Computed values

Crystal  Symmetry  Case  Theory  Remark  Result
reaction CH2C(CH2)NC* → CH2CCH2* + CN* on Ni-terminated δ-Ni2Si(100) (axes b < a < c) precovered with 8.6 SiCl per nm²  -  slab cell with a surface area of 1.05 nm²  harmonic transition-state theory on r²SCAN+rVV10//rev-vdW-DF2  the same calculation in rev-vdW-DF2 missed its lab check on clean surfaces' barriers; the layer has a lower arrangement that the search missed; the layer rearranges into a higher form than its reference, and a lower one may exist  log10 of the forward rate constant in s⁻¹ (200 °C) -5.9; log10 of the forward rate constant in s⁻¹ (300 °C) -2.9; log10 of the forward rate constant in s⁻¹ (400 °C) -0.8
amorphous Ga-Zn oxide (Ga:Zn = 2:1)  -  Ga atom (bonded to 4 O; 3.42 Å from the defect) at an O vacancy holding one H (charge +1; as H on metal; the missing O was bonded to 2 Ga and 1 Zn; nearest metals Ga at 2.1 Å, Zn at 2.4 Å, Ga at 2.5 Å, Ga at 2.6 Å and Zn at 3.2 Å)  r2SCAN  such values missed their lab check; a learned potential made the glass  quadrupole coupling C_Q of ⁷¹Ga 21.0 MHz; field-gradient asymmetry η 0.51
Ge(111)-Cl surface  -  reaction P(SiH3)3(g) + Cl* → P(SiH3)2* + SiH3Cl(g) (exchange with a surface group; the two bonds swap partners) at a surface Ge atom, in-plane supercell area 1.25 nm²  RPBE//r²SCAN+rVV10  not checked against measurements; a higher saddle may lie on the way; the saddle covers only part of the step  activation barrier (from the adsorbed state) 3.31 eV; transition-state energy (relative to the separated reactants) 3.49 eV; reverse barrier (from the adsorbed products) 2.54 eV; overall barrier (largest rise from any state to a later one, desorption included) 3.49 eV
alpha-Al2O3  -  Ni_Al defect, charge -2, spin 1/2, about C1 symmetry, nucleus: O with 3 Al at 1.79 to 1.88 Å and 1 Ni at 1.97 Å, 1.97 Å from the atom with the most spin  HSE06  -  principal ¹⁷O hyperfine value (smallest in size) -15.4 MHz; principal ¹⁷O hyperfine value (middle in size) -15.7 MHz; principal ¹⁷O hyperfine value (largest in size) -28.6 MHz; core-polarization part of the isotropic ¹⁷O hyperfine coupling 2.23 MHz
clean monoclinic ZrO2(-111) surface  -  surface O atom (bonded to H and 2 Zr; donating an H bond to O; level with the adsorbate-free surface's top heavy atom) beside reacted tBuOH (split into C4H9O (on Zr) and H (on O)), adsorbate coverage of 0.75 per nm²  r²SCAN on r²SCAN+rVV10 geometries  other products may be lower  Bader charge of O (ground state) -1.38 e; Bader charge of O (with the core hole, counting its charge) -0.84 e
H/Si(110) (H-capped everywhere but the reacting site)  -  band of the Si-N stretch of NH2 bonded to Si (one mode per cell) at the reacting site after the step NH3(g) → NH2* + H* (at two bonded surface atoms (bare Si and bare Si)), 1.3 nm² per periodic cell  rev-vdW-DF2  not checked against measurements; the product may have lower forms  infrared intensity (per cell, field normal to the surface) 7.3 km/mol
unpassivated surface of amorphous InGaZnO4  -  etch step *GaF + HF(g) → *GaF-F + H (on 1 O), where F is shared with In (HF splitting its H-F bond; once the site has reacted with 1 HF), at a site with one Ga that starts bonded to O at 1.87, O at 1.89, O at 1.90, O at 1.94 and F at 2.20 Å, 1.16 nm² cell  rev-vdW-DF2//r²SCAN+rVV10  not checked against measurements; one patch of a glass that a learned potential made; the product is barely a minimum; the reference surface relaxed to a lower form  reaction energy (from the separated reactants to the product) -0.96 eV
the reaction Cu(hfac)2* → Cu(hfac)* + hfac* on Al-terminated θ-CuAl2(001) precovered with 10.9 H per nm²  -  1.83 nm² cell, hfac: hexafluoroacetylacetonate  harmonic transition-state theory on rev-vdW-DF2  this method missed its lab check on clean surfaces' barriers; the saddle has no imaginary mode on a rigid slab; the surface itself rearranges; the layer rearranges into a higher form than its reference, and a lower one may exist; may be too fast, as any rise to the separated fragments isn't counted  log10 of the reaction probability per collision from the gas (300 °C, if the layer doesn't block it) 0.0
surface step RuF2* + H* → RuF* + HF* on the Al/Ru-terminated (110) face of RuAl  -  -  harmonic transition-state theory on optB88-vdW//rev-vdW-DF2  the same calculation in rev-vdW-DF2 missed its lab check on barriers; the saddle is only one stage's, and another may be higher; DFT didn't follow the whole path  log10 of the forward rate constant in s⁻¹ (200 °C, per site at unit coverages) -3.4; log10 of the forward rate constant in s⁻¹ (300 °C, per site at unit coverages) -0.3; log10 of the forward rate constant in s⁻¹ (400 °C, per site at unit coverages) 1.9; log10 of the backward rate constant in s⁻¹ (300 °C, per site at unit coverages) 8.2
cyclo[CH2CH2CH2CH2CHCH]* + * → cyclo[CH2CH2CH2CHCHCH]* + H* on Mo/Si-terminated MoSi2(110) of the tetragonal polymorph  -  -  optB88-vdW//rev-vdW-DF2  not checked against measurements  reaction energy (each species adsorbed separately) 0.38 eV
isolated Ag adatom on clean m-HfO2(-111)  -  -  transition-state theory on r²SCAN+rVV10  this method missed its lab check on barriers  rate per path of hopping in the second easiest direction (25 °C) 3.9e+06 s⁻¹; rate per path of hopping in the second easiest direction (100 °C) 5.9e+07 s⁻¹; rate per path of hopping in the second easiest direction (250 °C) 1.3e+09 s⁻¹; rate per path of hopping in the second easiest direction (400 °C) 7.3e+09 s⁻¹
short-circuited IrO2(100)/Hf0.5Zr0.5O2(001)/IrO2(100) capacitor with a polar Pca2_1 film and O-terminated electrodes  -  8 cation planes thick, ordered alloy, rutile IrO2 strained to fit the film, abrupt single-domain model, polarization counted from cubic fluorite, with 1/2 O added and 1/2 H added for each outermost cation at its top interface, polarized toward the top interface, planes counted from the interface that the polarization points away from  r²SCAN+rVV10  not checked against measurements  mean cation Bader charge in cation plane 7 2.67 e; mean cation Bader charge in cation plane 8 2.64 e
tetragonal PbTiO3  P4mm  Ce on Pb's site  r²SCAN with HSE06 band edges  not checked against measurements  zero phonon line (electron capture at charge +2) 1.79 eV; relaxation energy (electron capture at charge +2) 0.60 eV; classical barrier to nonradiative capture (electron capture at charge +2) 0.58 eV
isolated Bi adatom at a close-packed step edge of Rh(100)  -  -  r²SCAN+rVV10  this method missed its lab check on metal adatoms; the program warned about an electronic state; the slab's magnetism may be an artefact  adsorption energy at the step's foot, from the free atom (negative if bound) -5.285 eV
the reaction SiH2I2* → SiHI2* + H* on Si-terminated Mo3Si(110) precovered with 17.0 O per nm²  -  1.35 nm² cell  RPBE//rev-vdW-DF2  the layer has a lower arrangement that the search missed; the barrier may be too high, as the path starts above the reactants' lowest state; the saddle has no imaginary mode on a rigid slab; the surface itself rearranges; counts from the reactant's rearranged layer; the top may be too high, as its layer is in a higher form than the reactant's; the search may have missed a lower arrangement of the layer; may include a further rebuilding of the surface; the saddle is mainly another motion than the bond's breaking; it binds differently on the clean surface  energy of the transition state less that on the clean surface, both relative to the gas 1.95 eV
interstitial Li in amorphous Ru80P20  -  starting positions at the largest voids, after relaxation, mean over sites  RPBE on r²SCAN geometries  not checked against measurements; a learned potential made the glass  solution energy (against bulk Li) -0.05 eV; solution energy at the easiest hop's saddle (against bulk Li) 1.12 eV
gas-phase DEA channel CF3CHFCF3 + e⁻ → CF3CHFCF2⁻ (rearranged) + F  -  parent molecule: 1,1,1,2,3,3,3-heptafluoropropane  CCSD(T)//ωB97X-D3(BJ)  not checked against measurements  thermochemical threshold energy at 0 K 2.40 eV
NiSi2  Fm-3m, #225  vacancy-mediated molybdenum diffusion, at a Ni lattice site with a paired Ni vacancy, rich limits bounded by the pure elements or by spontaneously forming vacancies, no competing compounds included  RPBE on r²SCAN geometries  the same calculation in r2SCAN missed its lab check; an upper bound; diffusion in real samples may be far faster  activation energy of diffusion with equilibrium vacancies (Ni-rich) 4.66 eV; activation energy of diffusion with equilibrium vacancies (Si-rich) 3.72 eV
the gas-phase oxidative addition Ir(Me-amd)(CO) + H2 → IrH2(Me-amd)(CO)  -  Me-amd: N,N'-dimethylacetamidinate  ωB97M-V//ωB97X-D3(BJ)  this method missed its lab check on transition metals' reaction enthalpies  reaction enthalpy at 298 K -182.0 kJ/mol; Gibbs energy of reaction at 100 °C and 1 bar -136.4 kJ/mol; Gibbs energy of reaction at 200 °C and 1 bar -123.8 kJ/mol; Gibbs energy of reaction at 300 °C and 1 bar -111.1 kJ/mol; Gibbs energy of reaction at 400 °C and 1 bar -98.4 kJ/mol
product complex of the gas-phase ligand exchange Rh(acac)(cod) + SiH(CH3)3 → RhH(cod) + Si(CH3)3(OC(CH3)(CHC(CH3)(O)))  -  singlet; acac: acetylacetonate, cod: 1,5-cyclooctadiene  ωB97X-D3(BJ)  -  entropy at 298 K and 1 bar relative to the separated reactants -172.9 J/(mol K); total Hirshfeld charge on the first reactant's atoms -0.08 e
Mo(N(CH3)2)4 adsorbed on the (321) face of molybdenum precovered with 10.8 oxygen atoms per square nanometre  -  slab cell with a surface area of 1.67 nm²  rev-vdW-DF2  this method missed its lab check on clean surfaces; the layer rearranges into a higher form than its reference, and a lower one may exist; an adsorbed state may be short-lived  change in adsorption energy from the clean surface (positive if weaker) 1.09 eV
the aqueous equilibrium [Hf(C2H4NO2)2(OH)2(H2O)] ⇌ [Hf(C2H4NO2)2(OH)3]⁻ + H⁺  -  ligand, in any protonation state: glycinate  ωB97M-V/SMD//B3LYP-D4 with 12 explicit outer waters plus a DLPNO-CCSD(T) correction found without them  the same calculation in ωB97M-V/SMD missed its lab check; the method's mean absolute error on like measurements is 1.9 log units  pKa at 25 °C 7.2
wurtzite Zn0.67Mg0.33O(0001) sandwiched between short-circuited Ru(0001) electrodes  -  single-domain film 8 cation planes thick, atomically sharp interfaces, less abundant cation ordered in zigzag chains, hexagonal close-packed ruthenium strained to match the film  HSE06 band edges on the r²SCAN+rVV10 line-up  this method missed its lab check; a band edge is near the Fermi level in r2SCAN+rVV10, so carriers may spill into the film  electron barrier (interface that the polarization points away from) 0.12 eV; electron barrier (interface that the polarization points toward) 1.18 eV; hole barrier (interface that the polarization points away from) 3.32 eV; hole barrier (interface that the polarization points toward) 2.26 eV
m-phase (P21/c) HfO2 containing 6.25 at.% Y on a cation basis and compensating V_O on 1.56% of the O sites, with Y successively filling adjacent cation planes parallel to (001) of the polar phase  -  Hf30Y2O63 supercell, zero stress  HSE06 on r²SCAN+rVV10 geometries  not checked against measurements  energy relative to the polar Pca21 phase -63.0 meV per formula unit
MgZnO2 (Pmc2₁) containing 6.6×10²⁰ cm⁻³ In dopants on Zn sites (In occupancy of 3.12% of the Zn sites)  -  ordered alloy, neutral dopants in a periodic supercell, undoped r2SCAN lattice parameters, without SOC  TASK on r²SCAN geometries  not checked against measurements  Fermi level above the conduction band edge 0.594 eV
the gas-phase abstraction SiH2I2 + O → SiHI2 + OH  -  -  PW6B95-D3(BJ)//ωB97X-D3(BJ)  -  reaction enthalpy at 298 K -71.9 kJ/mol
isolated Ti adatom on strained Ir(111) (in-plane ε_xx = ε_yy = −1.5%)  -  -  r²SCAN+rVV10  not checked against measurements  hopping diffusion barrier in the easiest direction 0.395 eV
cubic SrTiO3 (Pm-3m) with Cl/(Cl+O) = 2.08% (1.0×10²¹ cm⁻³)  -  neutral dopants in a periodic supercell, undoped r2SCAN lattice parameters, without SOC  HSE06 on r²SCAN geometries  not checked against measurements; forms that distort the whole host were lower  dopant scattering potential for electrons (rms matrix element times cell volume, between states 0.80 Å⁻¹ apart and 0.09 eV from the band edge) 13 eV Å³
the reaction SiH2I2* → SiH2I* + I* on Ni/Si-terminated NiSi(111) precovered with 5.2 I per nm²  -  1.16 nm² cell  harmonic transition-state theory on optB88-vdW//rev-vdW-DF2  the same calculation in rev-vdW-DF2 missed its lab check on clean surfaces' barriers; it may split as it lands; the surface itself rearranges  log10 of the forward rate constant in s⁻¹ (200 °C) -5.4; log10 of the forward rate constant in s⁻¹ (300 °C) -2.3; log10 of the forward rate constant in s⁻¹ (400 °C) -0.2
amorphous In-Ga-Zn oxide (In:Ga:Zn = 1:4:1)  -  Ga atom (neighbours O at 1.84, 1.92, 1.95 and 2.11 Å; H at 1.66 Å; nearest metal Ga at 2.86 Å; 1.66 Å from the defect) at interstitial H (charge -1; as H on metal; nearest metals Ga at 1.7 Å, Zn at 1.9 Å, Ga at 2.5 Å, Ga at 2.6 Å and Ga at 3.2 Å)  r²SCAN ΔSCF  not checked against measurements; a learned potential made the glass; usually not the lowest form at this charge; without the cell's charged background, about 0.2 eV higher per unit of positive charge  core-level Ga 2p binding-energy shift (relative to its element's mean in the defect-free film) -0.55 eV
amorphous indium-zinc oxide (5:1 In:Zn)  -  O atom (neighbours Zn at 1.94 Å (which has 4 O), In at 2.02 Å (6 O), In at 2.08 Å (6 O)), quenched, defect-free, sample ID 3, 1 eV broadening applied, energy calibrant: measured ZnO peak  r²SCAN with half a core hole  such values missed their lab check; a learned potential made the glass  onset of the O K-edge absorption (where the cross-section reaches 0.25 Mb) 531.47 eV; centroid of the O K-edge absorption (over 528 to 548 eV) 538.73 eV; peak energy of the O K-edge absorption (1st of 3 peaks) 533.5 eV; peak energy of the O K-edge absorption (2nd of 3 peaks) 537.9 eV; peak energy of the O K-edge absorption (3rd of 3 peaks) 544.8 eV
exchange reaction C6H6O3 + [Ge(OH)5]⁻ ⇌ H2O + [Ge(C6H5O3)(OH)4]⁻ in aq. solution  -  ligand, in any protonation state: maltolate  PBE0-D3(BJ)/SMD//B3LYP-D4 with no outer waters  not checked against measurements, and ωB97M-V/SMD's mean absolute error on binding constants is 9.3 log units  log10 of the equilibrium constant at 25 °C 2.2